amorphous Si3N4 with 4.3 NH2 and 4.3 NH per nm², reaction C5HF6O2* + H* → Hhfac at a full inhibitor layer of hexafluoroacetylacetone (enol) (bound by Hhfac + NH2* → C5HO2F6* + NH3; 1.7 per nm²), 1.16 nm² cell; transition-state theory on optB88-vdW//r²SCAN+rVV10 (remark: r2SCAN+rVV10 missed its lab check on layers' densities and losses; its edge-sharing tetrahedra may be unusually reactive; one patch of a glass that a learned potential made; the slab has a lower form); base-10 logarithm of the per-site net rate in s⁻¹ at 150 °C, assuming no competing reactions: -30.1; base-10 logarithm of the per-site net rate in s⁻¹ at 250 °C, assuming no competing reactions: -21.4; base-10 logarithm of the per-site net rate in s⁻¹ at 350 °C, assuming no competing reactions: -15.8; base-10 logarithm of the per-site net rate in s⁻¹ at 450 °C, assuming no competing reactions: -11.7
bare W(110), reaction HfI4 → HfI3* + I* at a full inhibitor layer of butylphosphonic acid (bound by BuPO3H2 → PC4H10O3* + ½ H2; 5.4 per nm²), 1.48 nm² cell, gas at 10 Pa; transition-state theory on rev-vdW-DF2//r²SCAN+rVV10 (remark: not checked against measurements; from a constrained structure, not a true saddle; the final products' energy is unknown; with estimated vibrations); base-10 logarithm of the per-site net rate in s⁻¹ at 150 °C, assuming no competing reactions: -95.6; base-10 logarithm of the per-site net rate in s⁻¹ at 250 °C, assuming no competing reactions: -77.7; base-10 logarithm of the per-site net rate in s⁻¹ at 350 °C, assuming no competing reactions: -65.5